{"formula": "(0001)-oriented α-quartz (SiO2) with 9.7 × 10¹⁴ geminal surface hydroxyls per cm²", "case": "etch step (*O)SiF3 + HCl(g) + H2O(g) → *OH + H2O(g) + SiClF3(g) (HCl breaking the last Si-O back bond, with H2O as the proton's relay; once the site has reacted with 1 HF), lateral cell size: 1.44 nm²", "xc": "r2SCAN+rVV10", "highest occupied level of the slab (before the step, relative to vacuum) [eV]": -8.18, "lowest unoccupied level of the slab (before the step, relative to vacuum) [eV]": -1.93, "highest occupied level of the slab (after the step, with any gaseous product gone, relative to vacuum) [eV]": -7.92, "lowest unoccupied level of the slab (after the step, with any gaseous product gone, relative to vacuum) [eV]": -1.71}
{"formula": "bare m-ZrO2(001)", "case": "etch step HCl(g) → Cl (on 2 Zr) + H (on 1 O) (HCl splitting its H-Cl bond, starting over Zr and O), lateral cell size: 1.07 nm²", "xc": "r2SCAN+rVV10", "remark": "the surface is metastable, as it has a lower form", "highest occupied level of the slab (before the step, relative to vacuum) [eV]": -7.34, "lowest unoccupied level of the slab (before the step, relative to vacuum) [eV]": -3.37, "change in the cell's outward dipole (with the products adsorbed, from the surface before the step) [e Å]": -0.11}
{"formula": "Si(111) slab whose topmost Si atoms each carry one H", "case": "reaction Si-H* + SiCl4 → Si-SiCl3* + HCl (ligand exchange on a hydrogen-ended surface), computational cell spanning 1.15 nm^2", "xc": "r2SCAN+rVV10", "remark": "its k-points omit Γ, so the gap may be too wide", "highest occupied level of the slab (before the step, relative to vacuum) [eV]": -5.05, "lowest unoccupied level of the slab (before the step, relative to vacuum) [eV]": -3.62, "highest occupied level of the slab (after the step, with any gaseous product gone, relative to vacuum) [eV]": -5.36}
{"formula": "amorphous Si3N4 with 4.3 NH2 and 4.3 NH per nm²", "case": "inhibitor layer of 1,2-ethanedithiol (bound by ethanedithiol + NH2* → C2H5S2* + NH3), 1.16 nm² cell, 0.9 molecules per nm²", "xc": "r2SCAN+rVV10", "remark": "one patch of a glass that a learned potential made; the slab has a lower form; this layer may not form", "highest occupied level of the slab (relative to vacuum) [eV]": -4.92, "lowest unoccupied level of the slab (relative to vacuum) [eV]": -0.95}
{"formula": "a-Al2O3 with an OH site density of 7.2 sites/nm²", "case": "inhibitor layer of methanethiol (bound by MeSH + OH* → CH3S* + H2O), grafting density 0.9 molecules/nm², 1.11 nm² simulation cell", "xc": "r2SCAN+rVV10", "remark": "one patch of a glass that a learned potential made; the slab has a lower form", "highest occupied level of the slab (relative to vacuum) [eV]": -5.37, "lowest unoccupied level of the slab (relative to vacuum) [eV]": -2.35}
{"formula": "a-HfO2 with an OH site density of 6.7 sites/nm²", "case": "inhibitor layer of ethanethiol (bound by EtSH + OH* → C2H5S* + H2O), grafting density 0.8 molecules/nm², 1.19 nm² simulation cell", "xc": "r2SCAN+rVV10", "remark": "one patch of a glass that a learned potential made", "highest occupied level of the slab (relative to vacuum) [eV]": -5.84, "lowest unoccupied level of the slab (relative to vacuum) [eV]": -1.52}
{"formula": "a-TiO2 with an OH site density of 4.1 sites/nm²", "case": "full inhibitor layer of butylphosphonic acid (bound by BuPO3H2 + OH* → PC4H10O3* + H2O), grafting density 3.4 molecules/nm², 1.46 nm² simulation cell", "xc": "r2SCAN+rVV10", "remark": "one patch of a glass that a learned potential made", "highest occupied level of the slab (relative to vacuum) [eV]": -6.99, "lowest unoccupied level of the slab (relative to vacuum) [eV]": -3.87}